Calculated properties

According to HSE06, a (100)-oriented surface of hafnium manganese phosphide (HfMn2P2) in I4/mmm (3.8 Å film) has a total magnetic moment per atom of 1.57 Bohr magnetons per atom.

At the r2SCAN level, ordered Hf0.5Ti0.5S2 in Imma shows a volume of 21.4 Å³/atom.

According to LDA, In3AsS3 in Cm (remark: doubtful: the gap is so narrow that the bands may be crossed or inverted) has a calculated E_gap of 0.04 eV.

At the HSE06+D3(BJ) level, S substituting for Se in tetradymite-type Sb2SeTe2 in R-3m (1 in 13) shows an energy of substitution of -0.06 eV.

At the LDA level, intermetallic Ag3Zn3Ga2 in C2/m shows an electronic density of states near the Fermi level (within about 0.2 eV) of 0.273 states/eV per atom.

According to r2SCAN, a film, in (100) orientation, of NiSiSe (about 8 Å thick) has an EA of 4.67 eV.

At the PBEsol+SOC level, the intermetallic IrRhCoAl3 (110) surface in P4mm (4.2 Å film) shows a maximum atom-resolved spin moment of 0.944 μB and a maximum absolute m_orb over all atomic sites of 0.116 μB.

According to HSE06, a (10-10)-oriented surface of scandium palladium phosphide (ScPdP) in P-62m (5.7 Å film) has an electron work function of 3.13 eV.

According to HSE06, silver antimony ditelluride in C2/m (remark: doubtful: it includes the strain energy of another functional's geometry) has a formation energy of -0.11 eV/atom. As measured, AgSbTe2 (Fm-3m) has a formation enthalpy of -44.5 kJ/mol (298 K, EMF).

At the r²SCAN+rVV10+SOC level, intermetallic Sc5Pt4Sn in P4/mmm (remark: doubtful: it includes the strain energy of another functional's geometry) shows a formation energy of -1.14 eV/atom.

At the PBEsol level, Cr3Si-type RhNb3 shows an electronic density of states near the Fermi level (within about 0.4 eV) of 0.911 states/eV per atom.

At the HSE06 level, the (100) surface of TaNb2Mo3 in Cmm2 (9.6 Å film) (remark: doubtful: it includes the strain energy of another functional's geometry) shows an E_surf of 3.30 J m-2.